Computed values

compound; case; functional; largest nitrogen–hafnium–nitrogen bond angle [deg]
gaseous HfH(NMe2)3⁺; doublet, cation of: tris(dimethylamido)hydridohafnium; ωB97X-D3(BJ); 116